First-principles data

r2SCANh predicts that Lu15ScO16Se8 [Cm, #8] has a theoretical energy band gap of 3.07 eV.